First-principles data

According to N12-SX, RuAs3 (space group No. 2) has a calculated bandgap of 1.47 eV.